{"compound": "hafnium nitride (HfN)", "space_group": "Fm-3m, No. 225", "system": "bound I–vacancy pair, with the vacancy on the Hf site,, I coordinated by 6 N and 12 Hf", "method": "RPBE on rescaled r²SCAN geometries", "remark": "not checked against measurements; the lowest interstitial has a host atom off its site, which may take a high barrier to reach; the small cell strains the interstitial, raising its energy", "binding energy Eb between the vacancy and the I interstitial (zero-point vibrations omitted, positive if binding is favourable) [eV]": 6.31, "I–vacancy binding energy (relative to interstitial I, positive for attraction, with r2SCAN ZPE correction) [eV]": 6.33}
{"compound": "trinickel aluminide (Ni3Al)", "space_group": "Pm-3m, No. 221", "system": "bound I–vacancy pair, with the vacancy on the Ni site,, I coordination: 11 Ni + 1 Al, one Al atom shifted from Al site to Ni site", "method": "PBEsol on rescaled r²SCAN geometries", "remark": "not checked against measurements; run without spin, though r2SCAN would give the crystal moments; the lowest interstitial has a host atom off its site, which may take a high barrier to reach; in the undisturbed crystal it would dissolve less, bind to vacancies much more strongly and perhaps move faster; the small cell strains the interstitial, raising its energy", "binding energy Eb between the vacancy and the I interstitial (zero-point vibrations omitted, positive if binding is favourable) [eV]": 5.14, "I–vacancy binding energy (relative to interstitial I, positive for attraction, with r2SCAN ZPE correction) [eV]": 5.15}
{"compound": "TaN", "space_group": "P-6m2", "system": "I trapped at a vacancy of Ta, I next to 6 N and 8 Ta", "method": "PBEsol on rescaled r²SCAN geometries", "remark": "not checked against measurements; the small cell strains the interstitial, raising its energy", "binding energy Eb between the vacancy and the I interstitial (zero-point vibrations omitted, positive if binding is favourable) [eV]": 10.91, "I–vacancy binding energy (relative to interstitial I, positive for attraction, with r2SCAN ZPE correction) [eV]": 10.93}
{"compound": "TiC", "space_group": "Fm-3m", "system": "I trapped at a vacancy of C, I next to 6 Ti and 12 C", "method": "RPBE on rescaled r²SCAN geometries", "remark": "not checked against measurements; the small cell strains the interstitial, raising its energy; the small cell strains the trapped impurity, raising its energy", "binding energy Eb between the vacancy and the I interstitial (zero-point vibrations omitted, positive if binding is favourable) [eV]": 3.33, "I–vacancy binding energy (relative to interstitial I, positive for attraction, with r2SCAN ZPE correction) [eV]": 3.33}